Q: What does rev-vdW-DF2 give for SiH3(NMe2) adsorbed on bare Ta(110) (coverage 0.81 per nm², intact) (remark: the same calculation in r2SCAN+rVV10 missed its lab check; at best metastable, as a reacted form is lower in r2SCAN+rVV10)?
A: The adsorption energy (negative if bound) is -2.73 eV.

Task: estimate the scalar-relativistic r2SCAN result for an isolated pair of neutral Na and Rb atoms (lowest electronic state found).
Answer: highest occupied orbital energy (1.1 Å apart) -3.37 eV, highest occupied orbital energy (1.2 Å apart) -3.37 eV, highest occupied orbital energy (1.3 Å apart) -3.34 eV, highest occupied orbital energy (1.4 Å apart) -3.29 eV, highest occupied orbital energy (1.5 Å apart) -3.24 eV and highest occupied orbital energy (1.6 Å apart) -3.20 eV

Q: What does r2SCAN give for interstitial Ir (Ir$_{i}$) in 4H-SiC (most stable geometry for each charge state) (remark: not checked against measurements)?
A: The lowest principal value of the elastic dipole (positive if it expands the crystal) (charge +1, Fermi level at the valence band top) is 25.3 eV, the middle principal value of the elastic dipole (positive if it expands the crystal) (charge +1, Fermi level at the valence band top) is 31.4 eV and the highest principal value of the elastic dipole (positive if it expands the crystal) (charge +1, Fermi level at the valence band top) is 34.1 eV.

Q: What does r2SCAN give for the Σ29 (423)[11-2] symmetric tilt grain boundary in CsCl-type RuAl (remark: not checked against measurements)?
A: The grain boundary energy is 1.526 J/m² and the excess volume per area is 0.27 Å.

Q: What does ωB97M-V/SMD//B3LYP-D4 with 12 explicit outer waters give for the aqueous equilibrium HP2O7³⁻ ⇌ P2O7⁴⁻ + H⁺ (ligand, in any protonation state: pyrophosphate) (remark: the method's mean absolute error on like measurements is 1.1 log units)?
A: The pKa at 25 °C is 9.1 and the standard Gibbs energy of reaction at 25 °C is 51.9 kJ/mol.

Q: What does rev-vdW-DF2 give for the band of the bend of SiH bonded to three Si (4 modes per cell) at the reacting site before the step SiH2Cl2(g) → SiHCl2* + H* (at two bonded surface atoms (bare Si and bare Si)) on otherwise H-covered Si(110) (1.3 nm² cell)?
A: The harmonic wavenumber (intensity-weighted mean) is 610 cm-1.

Task: estimate the rev-vdW-DF2//r2SCAN+rVV10 result for amorphous SiO$_{2}$ bearing 4.1 Si-CH$_{3}$ per nm², with adsorbed SF$_{6}$ (intact molecule, surface coverage 0.69 nm^-2) (remark: not checked against measurements; one small patch, and a learned potential made the glass).
Answer: adsorption energy (negative if bound) -0.29 eV

Task: estimate the HSE06 on r2SCAN geometries result for an O atom (bonded to 3 In and 1 Zn; 2.75 Å from the defect) at an O vacancy holding two H (charge +2; as one H on metal and a hydroxyl; the missing O was bonded to 3 In and 1 Zn; nearest metals In at 1.9 Å, In at 2.3 Å, Zn at 2.6 Å, In at 2.8 Å and In at 3.4 Å) in amorphous In-Ga-Zn oxide (In:Ga:Zn = 10:1:1) (remark: such values missed their lab check; a learned potential made the glass).
Answer: quadrupole coupling C_Q of ¹⁷O 2.63 MHz

Task: estimate the r2SCAN+rVV10 on rev-vdW-DF2 geometries result for an ordered monolayer of the phosphonic acid C12H27O3P (R-PO(OH)2 → RPO3H* + H*, R = dodecyl, H* on a surface anion) on bare monoclinic HfO2(001) (3.79 molecules per nm², 1 per cell) (remark: not checked against measurements; includes a rearrangement of the surface).
Answer: reaction energy per molecule (from the uncoated surface and the gas, negative if favourable) -4.75 eV

Task: estimate the r2SCAN on r2SCAN+rVV10 geometries result for a surface Ru atom (bonded to 9 Ru, and to F and Mo of the adsorbate; level with the adsorbate-free surface's top heavy atom) beside intact adsorbed MoF6 on pristine Ru(0001) (at a coverage of 0.99/nm²) (remark: at best metastable, as a reacted form is lower).
Answer: Bader charge of Ru (ground state) 0.11 e and Bader charge of Ru (with the core hole, counting its charge) -0.19 e

Task: estimate the r2SCAN on r2SCAN+rVV10 geometries result for the reaction Si-N + H2 → Si-H + H-N of one molecule with one Si-N bond in non-crystalline SiCN hydrogenated to 39 at.% H (cell formula Si$_{36}$N$_{22}$C$_{28}$H$_{54}$) (averaged over 3 representative bonds) (remark: the same calculation in r2SCAN+rVV10 missed its lab check on reaction energies; the glass is a bond-switching model).
Answer: reaction energy (from the free gas and the empty glass, negative if favourable) 1.21 eV

Q: What does PBEsol ΔSCF on r2SCAN+rVV10 geometries give for an N atom (in C8H25MoN4; bonded to 2 C and Mo; one of 2 alike) of reacted Mo(NMe2)4 (turned into C8H25MoN4 (with H from the slab, on O)) on amorphous Al2O3 with 7.2 OH per nm² (coverage 0.90 per nm²) (remark: its lab check passed, but had no case like this; one small patch, and a learned potential made the glass; the surface is metastable, as it has a lower form; other products may be lower)?
A: The core-level N 1s binding energy (from the vacuum level of the adsorbate-free surface, calibrated to one measured line) is 404.03 eV.